| Compound | Space group | Functional | Remark | Result |
|---|---|---|---|---|
| Rh2 Si1 | Pnma | optB86b-vdW | - | Rh spin moment 0.00 μ_B |
| HoRh | Pm-3m | DFT-r2SCAN | 4f moments left out | Rh spin moment 0.00 μ_B |
| L21 Rh₂MnGe | - | vdW-DF-cx | - | Rh spin moment 0.00 μ_B; Mn spin moment 3.48 μ_B |
| tetragonal Heusler Rh₂FeSn | - | DFT-PBE | - | Rh spin moment 0.40 μ_B; Fe spin moment 3.16 μ_B |
| pyrite-type RhSe2 | Pa-3 | RPBE | - | Rh spin moment 0.00 μ_B |
| Heusler Rh2MnSn | Fm-3m | DFT-PBE | - | Rh spin moment 0.00 μ_B; Mn spin moment 3.75 μ_B |
| CsCl-type HfRh | - | BLYP | - | Rh spin moment 0.00 μ_B |
| B2 YRh | Pm3̄m | RPBE | - | Rh spin moment 0.00 μ_B |